Q: What does r²SCAN give for an O atom (bonded to 1 In, 1 Ga and 1 Zn; 2.72 Å from the defect) at interstitial H (charge -1; as H on metal; nearest metals Zn at 1.7 Å, In at 2.0 Å, In at 2.6 Å, Zn at 3.0 Å and Ga at 3.1 Å) in In-Ga-Zn oxide (amorphous, 1:2:1 metal atomic ratio) (remark: not checked against measurements; a learned potential made the glass; usually not the lowest form at this charge; without the cell's charged background, about 0.2 eV higher per unit of positive charge; with the core hole its sign may differ)?
A: The ΔE<sub>B</sub>(O 1s, initial state) with respect to the pristine-film O average is -0.44 eV and the initial-state ΔBE(O 1s) vs. the same atom without the defect is -0.06 eV.

Q: What does transition-state theory on PBEsol give for a single adatom of Ta at a step of type A (square microfacet) on Ru(0001) (remark: the same calculation in r2SCAN+rVV10 missed its lab check on barriers)?
A: The Γ<sub>edge</sub> per path for hops along the step foot at 25 °C is 0.00012 s⁻¹, the Γ<sub>edge</sub> per path for hops along the step foot at 100 °C is 0.23 s⁻¹, the Γ<sub>edge</sub> per path for hops along the step foot at 250 °C is 1300 s⁻¹ and the Γ<sub>edge</sub> per path for hops along the step foot at 400 °C is 160000 s⁻¹.

Q: What does r²SCAN give for vacancy-mediated Cu diffusion in Ir in Fm-3m, no. 225 (on the Ir sublattice, in a pair with one Ir vacancy)?
A: The Bader charge on Cu at the saddle point is 0.34 e, the m_Cu at the TS is 0.0 Bohr magnetons, the V<sub>rel</sub> (saddle point) is -4.5 Å³ and the nearest copper-iridium distance at the transition state is 2.42 Å.

Task: estimate the transition-state theory on RPBE//r2SCAN+rVV10 result for the etch step (*O)2SiF(OH) + H2O(g) → (*O)SiF(OH)2 + *OH (H2O breaking the Si-O back bond) on hydroxylated low-quartz SiO<sub>2</sub>(0001) with 9.7 geminal Si-OH per nm² (1.44 nm² surface cell) (remark: r2SCAN+rVV10 missed its lab check on barriers; a higher saddle may lie on the way).
Answer: log10 of the pseudo-first-order rate constant in s⁻¹ per free site, from the gas at 1 Torr and 25 °C -25.4, log10 of the pseudo-first-order rate constant in s⁻¹ per free site, from the gas at 1 Torr and 250 °C -13.7, log10 of the pseudo-first-order rate constant in s⁻¹ per free site, from the gas at 1 Torr and 600 °C -7.4 and log10 k<sub>ads</sub>→TS (s⁻¹) at 25 °C, adsorbed state as reactant -17.7

Task: estimate the r2SCAN+rVV10 result for a t-HfO<sub>2</sub> (112) slab in vacuum (P42/nmc, 8 cation layers) (indices for (a, b, c) = (3.6, 3.6, 5.2) Å, substitutional NH on O sites, 3 per 36 Å² on each side) (remark: not checked against measurements).
Answer: mean interplanar spacing of cation planes 1 and 2 over both film surfaces, indexed from each surface inwards 1.543 Å, mean interplanar spacing of cation planes 2 and 3 over both film surfaces, indexed from each surface inwards 1.893 Å, mean interplanar spacing of cation planes 3 and 4 over both film surfaces, indexed from each surface inwards 1.826 Å and mean interplanar spacing of cation planes 4 and 5 over both film surfaces, indexed from each surface inwards 1.778 Å

Q: What does PBEsol give for H interstitial at the (1/2)⟨110⟩ dislocation of 60° character in Cu in Fm-3m, no. 225 (b = 1/2⟨110⟩, line direction ⟨110⟩, slip plane (111), defect spacing of 7.6 Å along the line)?
A: The nearest-neighbor distance of H in the bulk is 1.82 Å and the Löwdin charge of H in the bulk is -0.35 e.

Task: estimate the PBEsol result for the polar Pca2₁ phase of Hf<sub>0.5</sub>Zr<sub>0.5</sub>O<sub>2</sub> with 18.8 cat.% Er and compensating vacancies on 4.69% of O sites (zero stress, single Hf<sub>13</sub>Zr<sub>13</sub>Er<sub>6</sub>O<sub>61</sub> SQS, single domain, axis 1 ∥ long axis, axis 3 ∥ P (fluorite reference)) (remark: not checked against measurements; a more distorted form of the stress-free polar phase is lower).
Answer: elastic constant C<sub>44</sub> 66 GPa, elastic constant C<sub>55</sub> 62 GPa and elastic constant C<sub>66</sub> 84 GPa

Q: What does scalar-relativistic ωB97M-V give for a single gas-phase pair of neutral Pd and Xe atoms (lowest-energy electronic solution found, vs. two non-interacting atoms) (remark: not checked against measurements)?
A: The potential energy of interaction with the atoms 1.4 Å apart is 47.32 eV, the potential energy of interaction with the atoms 1.5 Å apart is 30.58 eV, the potential energy of interaction with the atoms 1.6 Å apart is 19.65 eV, the potential energy of interaction with the atoms 1.8 Å apart is 7.707 eV, the potential energy of interaction with the atoms 2 Å apart is 2.584 eV and the potential energy of interaction with the atoms 2.2 Å apart is 0.525 eV.

Q: What does PBE0-D3(BJ) give for the gas-phase reaction Ir(MeCp)(C2H4)2 + H2 → IrH(C2H4)2 + MeCpH (remark: not checked against measurements)?
A: The heat of reaction at 298 K (ΔH, negative if exothermic) is 186.9 kJ mol⁻¹ and the reaction entropy change at 298 K, 1 bar is 84 J/(mol K).

Task: estimate the PBEsol (partly with r2SCAN force constants) + T-matrix and Boltzmann transport result for a Na-on-Ga substitution (NaGa) in α-Ga<sub>2</sub>O<sub>3</sub> in R-3c, no. 167 (q = -2, n<sub>def</sub> = 1 × 10²⁰ cm⁻³, no scattering by free carriers) (remark: the same calculation in r2SCAN missed its lab check on dopants that give free carriers; the defect's scattering is probably a little low).
Answer: lattice thermal conductivity perpendicular to the c axis at room temperature 14.0 W/(m K) and lattice thermal conductivity along the c axis at room temperature 14.6 W/(m K)

Task: estimate the r²SCAN result for O bound to the Sc vacancy in Al<sub>3</sub>Sc in Pm-3m, no. 221 (remark: not checked against measurements).
Answer: log10 of the vacancy concentration per host atom required to trap 50% of the O at 100 °C -4.1, log10 of the vacancy concentration per host atom required to trap 50% of the O at 400 °C -2.6 and log10 of the vacancy concentration per host atom required to trap 50% of the O at 800 °C -1.9

Task: estimate the r2SCAN+rVV10 result for a free-standing (011) film of 8 cation layers cut from polar orthorhombic (Pca21) Hf0.5Zr0.5O2 (polar axis c, Hf and Zr in alternate planes, with 3 NH3 taken up on each face per 37 Å² cell) (remark: not checked against measurements; includes the effect of the field from its faces' net charge).
Answer: surface excess energy per unit area relative to the parent crystal and gaseous NH<sub>3</sub> at 0 K, averaged over both sides 0.568 J m⁻² and ΔE vs. bulk m-phase (P21/c) and free NH<sub>3</sub> at 0 K 204.8 meV per cation